DFT results

According to HSE06, the (10-10) surface of LaCuIn [P-62m] (12.9 Å film) has a work function of 2.8 eV.

At the LAK level, Ag incorporated on the Pt sublattice in cubic Hf₂MoPt [Fm3̄m] (substitution level 1/8) (remark: doubtful: it includes the strain energy of another functional's geometry) shows a substitution energy of 3.3 eV.

At the HISS level, a slab model of the (100) surface of FeCo₄Ge (roughly 15 angstroms thick, using the ordered phase's crystallographic axes, outermost cobalt atoms replaced by iridium) (remark: doubtful: the cells may be in different spin or electronic states, so their differences needn't come from the stated change) shows a density of states within about 0.2 eV of the Fermi level of 0.212 states/eV per atom, a spin polarisation near the Fermi level of 12.87 % and a largest spin moment on one atom of 3.421 μB.

At the r²SCAN+rVV10 level, the (11-20) surface of LaFe2Si [R-3m] (8.1 Å film) shows a surface energy of 1.7 J/m2.